DFT results

At the HSE06 ΔSCF on r²SCAN geometries level, an O atom (neighbours Zn at 2.01 Å (which has 4 O), In at 2.14 Å (5 O), In at 2.21 Å (6 O), In at 2.23 Å (5 O)) in In-Ga-Zn oxide (amorphous, 3:1:2 metal atomic ratio) (undefected host, quenched structure no. 4) (remark: not checked against measurements; a learned potential made the glass) shows an O 1s core-level binding energy shift relative to the O average in the defect-free film of 0.31 eV.